Calculations on Ba$_2$Pb$_2$TaNb$_3$O$_{12}$ (space group I4mm) with r2SCAN yield a DOS within ~0.4 eV of E$_F$ of 0.300 states/eV per atom and a ΔH$_{mix}$ relative to BaPbTa$_2$O$_6$ (P4/mmm) and BaPbNb$_2$O$_6$ (P4/mmm) of -5.720 meV atom⁻¹.
Calculations on the yttrium indium vanadium oxide YInV$_2$O$_8$ (space group I$\bar{4}$m2) with HSE06 yield a theoretical maximum gap around the Fermi energy of 4.186 eV and a theoretical gap between the highest occupied and lowest unoccupied levels of 4.186 eV.
Calculations on a freestanding sheet of titanium vanadium selenide Ti$_2$VSe$_6$ (space group C2/m) (2-layer slab) with PBEsol+DMFT yield a theoretical bandgap energy of 0.00 eV.
Calculations on a neutral Cs vacancy in Cs2BaSn2S4 (space group C2/m) (27-atom cell, from the pure elements) with r2SCAN yield a formation enthalpy of 2.37 eV.
With r2SCAN, we obtain for As substituting for P in a sheet of RhPCl2 (1 in 9) (remark: doubtful) a CBM depth below vacuum of 5.22 eV.
With BEEF-vdW, we obtain for the Hf-Ga-Al-Tl compound Hf$_3$Ga$_3$AlTl$_5$ (space group F222) a DOS within ~0.4 eV of E$_F$ of 0.390 states/eV per atom and a ΔH$_{mix}$ relative to HfGaAl$_2$ (I4/mmm) and HfGaTl$_2$ (I4/mmm) of 25.48 meV atom⁻¹.
Calculations on a neutral germanium monovacancy (V$_{Ge}$) (site 2 of 2) in SnGe$_2$Si$_5$ (space group Pmm2) (supercell size: 32 atoms, reference: pure elements) with r2SCAN yield a formation enthalpy of 3.04 eV.
With r2SCAN, we obtain for Sc3AlN2 (space group P63/mmc) a lattice parameter a of 3.196 angstrom and a c of 19.71 angstrom.
Calculations on the (100) surface of AgCd2GaO4 (space group I-42m) (10.2 Å film) with HSE06 yield an ionization potential of 7.49 eV.
Calculations on Ti6CrGa5 (space group Immm) with SevenNet-0 (machine-learned potential) (remark: without LO-TO splitting) yield a highest optical phonon frequency at Γ of 229 1/cm.
With PBEsol, we obtain for the Ru-Ni-Pd compound RuNi$_4$Pd (space group P4/mmm) a lattice parameter a of 2.580 angstrom, a c of 10.48 angstrom, a crystallographic density D$_x$ of 10.53 g cm⁻³, a mean NN distance of 2.484 angstrom and an avg. distance from Ni to its 12 NNs of 2.531 angstrom.
With PBEsol, we obtain for Zn3HgSe4 (space group Cm) an average volume per atom of 23.9 Å³/atom.
With r2SCAN, we obtain for a neutral titanium monovacancy (V$_{Ti}$) (site 2 of 3) in niobium titanium silicide NbTi$_5$Si$_6$ (space group Immm) (24-atom supercell) (remark: doubtful: the average over energy may be far from the value at the Fermi level itself, and can even change the other way) a DOS within ~0.4 eV of E$_F$ of 0.563 states/eV per atom.
With r²SCAN+D3(BJ)-ATM, we obtain for the (0001) surface of TaRu3 (space group P63/mmc) (8.7 Å film) (remark: doubtful) a DOS within ~0.2 eV of E$_F$ of 0.905 states/eV per atom.
Calculations on the Cu-In-Sn compound CuInSn$_2$ (space group P4/mmm) with PBEsol yield a lowest zone-center optical phonon frequency (negative if imaginary) of 24.85 1/cm.
With r2SCAN, we obtain for the (100) surface of iridium boride IrB (space group Pnma) (11.5 Å thick layer) an E$_{vac}$ − E$_F$ of 4.63 eV.